Calculated properties

compound, symmetry, method, remark, result
Mo2FeB2, P4/mbm, r2SCAN+SOC, -, magnetic moment 0.47 μB per atom
PdPt2IrSi4, #6, LAK, doubtful: it includes the strain energy of another functional's geometry, formation energy -0.59 eV/atom